Formula  System  Functional  Remark  Intrinsic coercive field for forward switching, from the steepest slope of the energy path [MV/cm]  Backward-switching intrinsic Ec, from the steepest gradient of the energy–polarization path [MV/cm]
polar orthorhombic (Pca21) Hf0.5Zr0.5O2 with La on 6.25% of the cation sites and Ta on 6.25% of the cation sites  (001) film at 0% biaxial strain, one quasi-random Hf14Zr14La2Ta2O64 cell, uniform polarization reversal through the tetragonal structure  r2SCAN  the same calculation in r2SCAN+rVV10 missed its lab check; probably an upper bound; real films switch at far lower fields  9.8  10.0
ZnS (wurtzite), Mg content 16.7% of cation sites  zero stress, single Zn₄₀Mg₈S₄₈ SQS, homogeneous polarization switching via the nonpolar h-BN-like phase  r2SCAN  the same calculation in r2SCAN+rVV10 missed its lab check; real films switch at far lower fields  30.3  30.5
Ce-doped polar orthorhombic ZrO₂ (Pca2₁) with Ce on 12.5% of cation sites  ε = -2% (biaxial), (001) film, Zr₂₈Ce₄O₆₄ SQS supercell, uniform P reversal, oxygen moving across the cation planes via a Pbcm structure  r2SCAN  the same calculation in r2SCAN+rVV10 missed its lab check; real films switch at far lower fields  13.8  13.5
wurtzite Al0.67Sc0.33N with Ca on 8.33% of the cation sites and Hf on 8.33% of the cation sites  stress-free, one quasi-random Al24Sc16Hf4Ca4N48 cell, uniform polarization reversal through the layered hexagonal structure  PBEsol  the same calculation in r2SCAN+rVV10 missed its lab check; real films switch at far lower fields  4.6  3.2